evGW0@r2SCAN predicts that Re substituting for Mn in K2MnCl4Br2 (space group I4/mmm) (1 in 4) (remark: doubtful) has a theoretical largest Eg near the Fermi energy of 2.648 eV. optPBE-vdW gives the (100) surface of ZrCuGeAs (space group P4/nmm) (3.7 Å film) a work function φ of 4.74 eV. r²SCAN gives SrSnS2 (space group Cm) a heat of formation of -1.46 eV/atom. r²SCAN gives the (10-11) Fe2Sb3 surface (space group No. 167) (5.2 Å thick layer) a theoretical electronic band gap of 0.00 eV. r²SCAN gives Ga_Ir in calcium iridate (CaIrO3) (space group No. 182) (site fraction 1/6) a near-Fermi-level density of states (DOS, window half-width ≈ 0.4 eV) of 0.415 states/eV per atom. PBEsol predicts that a neutral Ti vacancy in Rb2TiBrI5 (space group I4mm) (36-atom cell, from the pure elements) (remark: doubtful: the cell's symmetry or starting geometry may have kept it from a lower structure) has a ΔEf of 4.73 eV. HSE06 gives the (010) Sb2Sr surface (space group No. 11) (8.7 Å thick layer) a near-Fermi-level density of states (DOS, window half-width ≈ 0.2 eV) of 0.199 states/eV per atom. PBEsol gives the (11-20) surface of α-Fe2O3 (space group R-3c) (4.7 Å film) (remark: doubtful) a work function φ of 5.50 eV. When Fe2O3 (R-3c) is measured, the work function is 5.4 eV (average for clean surface). HSE06 gives Br_Se in AlC2Hf4Se (space group No. 187) (site fraction 1/4) a near-Fermi-level density of states (DOS, window half-width ≈ 0.4 eV) of 0.205 states/eV per atom. PBEsol predicts that the (11-20) AuBiCuIn surface (space group No. 156) (8.7 Å thick layer) has a surface formation energy of 0.80 J/m2. PBEsol gives Ag3La2Ni (space group No. 25) a near-Fermi-level density of states (DOS, window half-width ≈ 0.4 eV) of 0.706 states/eV per atom. PBEsol predicts that the (11-20) AlIn4N3P2 surface (space group No. 160) (7.3 Å thick layer) has an electron affinity (EA) of 4.48 eV. PET-OMAD-S (machine-learned potential) gives La3Pt4Zn3Cd (space group Cm) a G_Hill of 16.80 GPa, a VRH-averaged elastic modulus E of 47.58 GPa, a highest Gamma-point phonon wavenumber of the calculated cell of 185.1 cm^-1, an enthalpy of mixing ΔH_mix from the Immm end members La3Pt4Zn4 and La3Pt4Cd4 of 2.420 meV per atom, a Hill-averaged Poisson ratio of 0.416 and a longitudinal wave speed cL in a polycrystal of 3.252 km/s. r²SCAN predicts that AgAl (space group P4/mmm) has a unit-cell parameter a of 2.843 Å, a lattice parameter c of 16.44 Å, a mass density of 6.743 g/cm3, a mean distance to the closest neighbouring atom of 2.830 Å and a separation of the closest pair of atoms of 2.818 Å. optPBE-vdW predicts that AgAl8Pd6PtSr4 (space group No. 121) (remark: doubtful: it includes the strain energy of another functional's geometry) has a heat of formation of -0.76 eV/atom. optPBE-vdW gives BaBi4CaMg2 (space group No. 74) a heat of formation of -0.61 eV/atom. PBEsol predicts that Fe4Mo (space group No. 139) has a near-Fermi-level density of states (DOS, window half-width ≈ 0.2 eV) of 0.754 states/eV per atom, a spin polarisation near the Fermi level of 10.95 % and a largest local spin magnetic moment μ_spin of 2.380 μB. PBEsol predicts that the (11-20) GaNiPtSc surface (space group No. 187) (4.1 Å thick layer) has a near-Fermi-level density of states (DOS, window half-width ≈ 0.2 eV) of 0.630 states/eV per atom. HSEsol gives the (100) surface of TiAlN (space group I-4m2) (4.2 Å film) a theoretical electronic band gap of 0.00 eV. r²SCAN predicts that Ge_C in α-titanium aluminium carbide 312 (site fraction 1/16) has an energy of substitution of 4.18 eV. r2SCAN+SOC predicts that the (110) surface of Ir4CuAl5 (space group P4/mmm) (4.2 Å film) has a work function φ of 4.99 eV. optB86b-vdW+SOC predicts that Al9BaFe2 (space group No. 191) has a near-Fermi-level density of states (DOS, window half-width ≈ 0.4 eV) of 0.594 states/eV per atom. HISS gives the (110) CdSSeZn surface (space group No. 31) (14.0 Å thick layer) an ionisation energy of 6.75 eV. WC predicts that Cs3KN8V4 (space group No. 115) has an atomic volume of 17.7 Å^3/atom. r²SCAN gives neutral V_N (next to 3 Ge and 1 Hf) in Ge5HfN8 (space group No. 166) (calculated in a cell of 28 atoms) an average outward displacement of the defect's nearest neighbors of -0.029 Å and a maximum host-atom displacement of 0.234 Å. PBEsol+DMFT gives CoGe2Ni3Si2Y2 (space group No. 24) a largest local d moment surviving at long times in the paramagnet of 0.412 μB, a maximum instantaneous local moment of a d shell of 1.447 μB and a ratio of the quasiparticle effective mass to the band mass of 1.376. HSE06 gives the (11-20) As2MgO6 surface (space group No. 162) (4.8 Å thick layer) a surface formation energy of 1.23 J/m2. PBEsol predicts that neutral V_Sb (8-fold site) in CaMnSb2 (space group No. 129) (32-atom cell, μi = μi(pure element)) (remark: not the ground state; doubtful: it relaxed to a cell whose proportions differ from the given one's by over 8%) has a ΔEf of 1.03 eV. optB88-vdW gives a thin (100)-oriented layer of MoNb8V2 (about 8 Å thick, orientation given in the ordered crystal's axes, with tantalum in place of the outermost vanadium) a near-Fermi-level density of states (DOS, window half-width ≈ 0.2 eV) of 1.120 states/eV per atom. r2SCAN+rVV10 gives neutral V_K in KBOC (K3B6O10Cl) (space group No. 160) (calculated in a cell of 60 atoms) (remark: doubtful: the cell isn't fully relaxed) a M_tot per cell of 0.524 μB and a largest local spin magnetic moment μ_spin of 0.180 μB. PBEsol+DMFT predicts that Ge_Al in AlCo3NbNi3 (space group No. 38) (site fraction 1/4) has a largest local d moment surviving at long times in the paramagnet of 0.485 μB and a maximum instantaneous local moment of a d shell of 1.738 μB. r2SCAN+D3(BJ)-ATM gives Sn_Sb in Cd2La2O2PSb (space group No. 99) (site fraction 1/4) (remark: doubtful) a M_tot per cell of 0.333 μB and a largest local spin magnetic moment μ_spin of 0.060 μB.